DFT results

| Compound | Symmetry | Case | Theory | Result |
|---|---|---|---|---|
| orthorhombic MgSiN$_{2}$ | - | +1% isotropic strain within the (010) plane | PBEsol | maximum first-shell bond length around magnesium 2.135 Å; ε$_{⊥}$ (normal to the (010) plane) -0.837 % |
| MgZnSi$_{2}$O$_{6}$ | No. 8 | +1.5% isotropic strain within the (100) plane | PBEsol | maximum first-shell bond length around magnesium 2.228 Å; ε$_{⊥}$ (normal to the (100) plane) -2.045 % |
| NaMgBO$_{3}$ | No. 15 | -1% [100] uniaxial strain | PBE | maximum first-shell bond length around magnesium 2.138 Å; avg. transverse strain ε$_{T}$ 0.149 % |
| MgSiO$_{3}$ | No. 12 | +3% isotropic strain within the (001) plane | PBEsol | maximum first-shell bond length around magnesium 2.367 Å; ε$_{⊥}$ (normal to the (001) plane) -1.007 % |
| MgZnW$_{2}$O$_{8}$ | No. 3 | +2% isotropic strain within the (001) plane | PBE | maximum first-shell bond length around magnesium 2.264 Å; ε$_{⊥}$ (normal to the (001) plane) -1.391 % |
| Mg$_{5}$Cd$_{2}$O$_{7}$ | No. 12 | -1% isotropic strain within the (001) plane | PBEsol | maximum first-shell bond length around magnesium 2.261 Å; ε$_{⊥}$ (normal to the (001) plane) 0.736 % |
| MgSnO2 | Imma | at 8 GPa | PBE+D3(BJ) | maximum first-shell bond length around magnesium 1.986 Å; relative volume change -13.90 % |
| perovskite MgGeO$_{3}$ | - | - | PBEsol | maximum first-shell bond length around magnesium 2.101 Å |
| Mg$_{2}$Cu | No. 70 | - | r2SCAN | maximum first-shell bond length around magnesium 3.385 Å |
| MgZn2O3 | Cm | -1% biaxial strain in the (001) plane | PBE | maximum first-shell bond length around magnesium 1.996 Å; ε$_{⊥}$ (normal to the (001) plane) 0.965 % |
| Mg$_{2}$GeO$_{2}$Se$_{2}$ | No. 8 | -4.5% [010] uniaxial strain | PBEsol | maximum first-shell bond length around magnesium 2.113 Å; avg. transverse strain ε$_{T}$ 0.427 % |
| MgCd2STe2 | Imm2 | +2% biaxial strain in the (100) plane | PBE | maximum first-shell bond length around magnesium 2.829 Å; ε$_{⊥}$ (normal to the (100) plane) -1.630 % |